Calculated properties

* Nb(OH)F4 + H2O → Nb(OH)2F3 + HF (gas-phase protonolysis): transition-state theory with Eckart tunneling on CCSD(T)//ωB97X-D3(BJ) (remark: the same calculation in ωB97M-V missed its lab check on rates; its basis overbinds saddles with such heavy atoms, so the barrier is probably too low) log10 of the high-pressure-limit rate constant (cm³ molecule⁻¹ s⁻¹) at 100 °C -14.9, log10 of the high-pressure-limit rate constant (cm³ molecule⁻¹ s⁻¹) at 200 °C -14.7, log10 of the high-pressure-limit rate constant (cm³ molecule⁻¹ s⁻¹) at 300 °C -14.5, log10 of the high-pressure-limit rate constant (cm³ molecule⁻¹ s⁻¹) at 400 °C -14.3
* RhH(PF3)4 on the (111) surface of rhodium precovered with 5.7 CO species per nm², slab area 1.57 × 10⁻¹⁴ cm² per cell: rev-vdW-DF2 Rh-H bond length of the adsorbed species 1.82 Å
* the second transition state in the aqueous oxidation of the Si-Ge bond of Si(OH)3-GeH3 (a cluster model of SiGe) by peracetic acid with HF, 3 further explicit waters, etchant at 1 mol/L, its parts already together, multistep oxidation; at this point: Ge-O forms, Si-Ge breaks and O-O breaks: ωB97M-V/SMD//B3LYP-D4 Si-Ge WBO (bond to leaving group) 0.68, charge of the central Si in Knizia's intrinsic atomic orbital scheme 1.62 e, IAO atomic charge on the departing Ge atom 0.14 e
* 2-atom Mn cluster on α-cristobalite SiO2(101) at 4.9 F nm⁻², most favorable adsorption geometry found, cluster unreacted with the surface: DFT-PBEsol (remark: the same calculation in r2SCAN+rVV10 missed its lab check; rests on an intact structure that is metastable against reacting with the surface) −E_form per atom of the adsorbed cluster, relative to isolated adatoms (positive = stable) 0.86 eV, energy to remove one atom from the cluster as an isolated adatom 1.72 eV, average energy per atom needed to remove all atoms of the cluster from the surface to vacuum as free atoms 0.92 eV
* sapphire (aluminum oxide), Zr-La pair (Zr_Al–La_Al), charge -1, spin 1, about C1 symmetry, nucleus: Zr with 6 O at 2.08 to 2.24 Å, part of the defect and with the most spin: r²SCAN on HSE06 geometries (remark: hardly checked against measurements for such a metal; the orbital term is left out, and may be large; the isotropic part lacks core polarization; in a test radical the isotropic part was over 25% off the all-electron value) axial hyperfine parameter b of ⁹¹Zr (defined by A∥ = a + 2b) -11.4 MHz
* N3≡Si• dangling bond near the Si3N4/Al0.25Ga0.75N polar-face interfaces, 1.0 Å into the amorphous Si3N4 from interface 2, the N face, (000-1), of Al0.25Ga0.75N against Si3N4, total charge 0, reaction: Si-H + HF → Si-F + H2: hybrid DFT (HSE06) (remark: one path at one site in one model; not checked against measurements) activation energy of the forward reaction 1.96 eV, Ea,rev 1.76 eV, reaction energy (negative = exothermic) 0.20 eV
* bare Co(0001) slab, C atom (in CH3Al; bonded to 3 H and Al) of reacted AlMeCl2 (split into CH3Al (on Co) and 2 × Cl (on Co)), adsorption density 1.19 nm⁻²: r²SCAN on r²SCAN+rVV10 geometries (remark: other products may be lower) ground-state QTAIM charge of C -0.79 e
* gas-phase reaction MoH2Cp2 + Si(NH2)(OSiH3)3 → MoH(NHSi(OSiH3)3)Cp2 + H2, second reactant: a molecular model of an amino group on oxide; surface modeled: silicon oxynitride: transition-state theory with Eckart tunneling on PBE0-D3(BJ)//ωB97X-D3(BJ) (remark: not checked against measurements) log10 of the high-pressure-limit rate constant (cm³ molecule⁻¹ s⁻¹) at 100 °C -47.8, log10 of the high-pressure-limit rate constant (cm³ molecule⁻¹ s⁻¹) at 200 °C -41.4, log10 of the high-pressure-limit rate constant (cm³ molecule⁻¹ s⁻¹) at 300 °C -37.2, log10 of the high-pressure-limit rate constant (cm³ molecule⁻¹ s⁻¹) at 400 °C -34.2
* boron nitride (space group F-43m, no. 216), primary knock-on nitrogen atom, PKA coordinated by 4 B, 184-atom supercell, 0 K, recoil direction [-0.2 -1 -0.57], 29° from the direction to a bonded neighbor, impact parameter 0.8 Å with the B atom 1.4 Å ahead, single trajectory, PKA energy 35.7 eV: HSE06 on r²SCAN geometries (remark: not checked against measurements) excess potential energy ΔE_pot over the pristine lattice at the trajectory's highest-energy snapshot 29.78 eV
* bare MgO(100), surface Mg atom (bonded to 5 O, and to F of the adsorbate; level with the adsorbate-free surface's top heavy atom) beside intact adsorbed XeF2, coverage 0.71 per nm²: r²SCAN ΔSCF on r²SCAN+rVV10 geometries (remark: its lab check passed, but had no case like this; its calibration, in a metal, may not carry over; at best metastable, as a reacted form is lower) Mg 2p3/2 core ionization energy (relative to the vacuum level of the surface with no adsorbate, calibrated using one experimental peak) 53.68 eV
* amorphous indium zinc oxide with an atomic In:Zn ratio of 1:2, O atom (bonded to 2 In and 2 Zn; 3.48 Å from the defect) at an O vacancy (charge +2; the missing O was bonded to 1 In and 3 Zn; nearest metals Zn at 1.9 Å, Zn at 2.3 Å, In at 2.3 Å, Zn at 2.6 Å and Zn at 2.9 Å): LAK on r²SCAN geometries (remark: such values missed their lab check; a learned potential made the glass) nuclear quadrupole coupling constant C_Q of ¹⁷O -1.81 MHz
* cubic yttria, vacancy-Hf pair (Va_O–Hf_Y), charge 0, spin 1/2, on the Y site with 6 O at a mean 2.28 Å, about C1 symmetry, nucleus: Y with 5 O at 2.24 to 2.35 Å, with the most spin: DD-PBE0 on HSE06 geometries local spin population from Voronoi analysis 0.208 electrons
* YAl3N4 (space group Cm), Pt on Al's site, an ordered alloy, on the 2a site with 4 N neighbours at a mean 1.95 Å, in the growth that favours it most, with chemical potentials relative to the elements of -0.45 eV for Pt and -2.23 eV for Al: r²SCAN with HSE06 band edges (remark: the host itself is unstable; the chemical potentials are unsure; not checked against measurements) defect formation energy at mid-gap 4.26 eV
* O vacancy in the vicinity of the a-SiO2/a-La2O3 interface, distance to interface 2 = 1.5 Å, in a-La2O3, La coordination number 4: hybrid DFT (HSE06) (remark: one site in one model; the defect moves or rebonds away from this site) spin-only total magnetic moment of the supercell, charge state -1 1 μB, shortest distance between La atoms on opposite sides of the vacancy, charge state -1 3.91 Å, Hirshfeld spin population of the most spin-polarized atom, La, charge state -1 0.18 μB
* gaseous Cu(OH)(iPr-amd), name: (N,N'-diisopropylacetamidinato)(hydroxo)copper: binary-encounter-Bethe (BEB) theory on G0W0 levels//ωB97X-D3(BJ) (remark: not checked against measurements) total electron-impact ionization cross section at 50 eV 27.8 Å², total electron-impact ionization cross section at 70 eV 30.4 Å², total electron-impact ionization cross section at 100 eV 30.6 Å², total electron-impact ionization cross section at 200 eV 25.7 Å², total electron-impact ionization cross section at 500 eV 16.0 Å², total electron-impact ionization cross section at 1000 eV 9.92 Å²
* Cu (space group Fm-3m), Ta-S pair (Ta on Cu's site and S on Cu's site), 108-site supercell, 3.94 Å apart, on lattice sites 3.57 Å apart, sharing no host neighbours: DFT (r2SCAN) change in total relaxation volume on association of the two defects 1.2 Å^3, max. displacement of a matrix atom 0.08 Å, QTAIM atomic charge q(Ta) 1.15 e, shortest Ta-Cu interatomic distance 2.57 Å, Ta off-site displacement 0.05 Å, QTAIM atomic charge q(S) -0.72 e